Simulation summary

Crystal, System, Theory, Shortest C-Si bond distance [Å], Largest bond length d(C–Si) [Å]
bare 4H-SiC(11-20), surface C atom (bonded to 3 Si; level with the surface's top heavy atom; one of 8 alike), r²SCAN+rVV10, 1.76, 1.86